Computed values

Q: What does r2SCAN meta-GGA give for CuTiSe$_2$ (space group R3m)?
A: The calculated band gap E$_g$ is 0.00 eV.